Simulation summary

BaPbSn2O6 [Amm2] (+0.5% biaxial strain in the (001) plane) was studied in PET-OMat-S (machine-learned potential), where its energy relative to the unstrained cell equals 0.496 meV/atom and its mean in-plane stress, positive in tension equals 1.086 GPa.
Within DFT (PBEsol), Hf3TiFe8 [R3m] (remark: doubtful) is found to have an elastic constant C13 of 117.2 GPa, an elastic constant C33 of 319.1 GPa, an elastic constant C44 of 78.56 GPa, a largest spin moment on one atom of 1.750 μB, a Poisson's ratio (Hill average) of 0.299 and a longitudinal speed of sound in a polycrystal of 5.275 km/s.